Computed values

- monoclinic HfO2 (P21/c), Mg on Hf's site next to Nb on Hf's site, charge 0, spin 1/2, about C1 symmetry: DD-PBE0 on HSE06 geometries (remark: this charge is never the stable one) summed spin population Σρ(Hf) -0.03 electrons, summed spin population Σρ(Mg) 0.00 electrons, summed spin population Σρ(Nb) 0.00 electrons, summed spin population Σρ(O) 1.03 electrons